Simulation summary

r²SCAN + spin-orbit coupling predicts that MnIn4SnS8 [R3m] has a magneto-crystalline anisotropy energy density K_MCA of -0.0082 MJ/m³ and a magnetocrystalline energy of -0.017 meV per magnetic atom.